Calculated properties

Compound & Symmetry & Method & DOS within ~0.2 eV of E$_F$ [states/eV per atom] \\
\hline
barium diazenide & #15 & OFR2 & 0.481 \\